Calculations on TlAgZn₂Te₄ (I4̄2m) with HSE06 yield a calculated band-gap energy of 0.89 eV.
With r²SCAN+rVV10, we obtain for sodium lanthanum sulfide (NaLaS₂) (P6₃mc) a formation energy of -2.09 eV/atom.